Computed values

In2S2Se in I41md
functional: M05-2X
calculated band gap: 5.07 eV

Ti5Mo in P-3m1
functional: r2SCAN meta-GGA
energy of formation: 0.04 eV/atom

InAl4Sb5 in R3m
functional: r2SCAN meta-GGA
calculated band gap: 1.19 eV

Al3AsSb2 in P3m1, (0001) plane strained biaxially by -2.4%
functional: DFT-LDA
calculated band gap: 0.57 eV

Ba4SeTe3 in Cmmm, (001) plane strained biaxially by +1.6%
functional: HSE06 hybrid DFT
calculated smallest direct gap: 2.363 eV

ScAg3As2O8 in C2/m, +3% uniaxial strain along [010]
functional: r2SCAN meta-GGA
energy relative to the unstrained cell: 4.445 meV/atom
uniaxial stress, positive in tension: 3.564 GPa

SrPtAgGe2 in F222
functional: r2SCAN meta-GGA
volume: 20.6 Å³/atom

HfGe2N4 in I-42d
functional: DFT-LDA
calculated band gap: 2.58 eV

CuNbAl2 in P4/mmm
functional: DFT (PBEsol)
remark: without LO-TO splitting
top optical phonon: 376 cm-1

CsPbInCl6 in P312, uniaxially strained by -2.4% along [11-20]
functional: AM05
energy relative to the unstrained cell: 0.775 meV/atom
uniaxial stress, positive in tension: -0.253 GPa

3R-WS2 in R3m, +3% shear strain between [1-100] and [11-20]
functional: GFN1-xTB (tight binding)
lowest optical phonon at the zone centre (negative if imaginary): 305.7 cm⁻¹

Cu2InAlS4 in I-42m
functional: HSE06 hybrid DFT
lowest optical phonon at the zone centre (negative if imaginary): 75.46 cm⁻¹

RuPtNiSi3 in R3m
functional: r²SCAN+rVV10
volume: 14.6 Å³/atom

La2NiCu in Amm2
functional: r²SCAN+rVV10
energy of formation: -0.19 eV/atom

TiHf2NbC4 in Pmm2
functional: HISS
calculated band gap: 0.00 eV

CdPbP2 in I-42d
functional: PET-OMAD-S (machine-learned potential)
energy of formation: 0.15 eV/atom

V4GaSi in P4/mmm
functional: SevenNet-l3i5 (machine-learned potential)
volume: 13.6 Å³/atom

PNO2F6 in Cmmm, at 0.5 GPa
functional: HSE06+BSE
binding energy of the lowest direct exciton: 2.943 eV
energy of the lowest bright exciton: 3.857 eV

CaCu2SiS4 in I-42m, keeping the SrCu2SiS4 lattice
functional: DFT (PBEsol)
calculated smallest direct gap: 1.406 eV

CuAlSe2 in P42/m, (001) plane strained biaxially by +1.5%
functional: HSE06 hybrid DFT
strain normal to the (001) plane: -0.108 %

MnRu2Bi in Fm-3m
functional: DFT (PBEsol)
energy of formation: 0.29 eV/atom

Pt2CuZn in Fm-3m
functional: HSEsol
volume: 13.4 Å³/atom

Na2SbO3F in I4mm
functional: PBEsol+D3
hole mass (harmonic mean over directions): 1.384 m_e
shear modulus (Hill average): 33.87 GPa
Young's modulus (Hill average): 89.59 GPa
elastic constant C11: 162.1 GPa
elastic constant C12: 62.53 GPa

Pb2HgO2I2 in C2/m
functional: r²SCAN+rVV10
density: 8.345 g/cm³
mean distance to the nearest neighbour: 2.498 Å
lattice constant a: 12.11 Å
lattice constant b: 4.097 Å
lattice constant c: 8.618 Å
β of the conventional cell: 123.0 °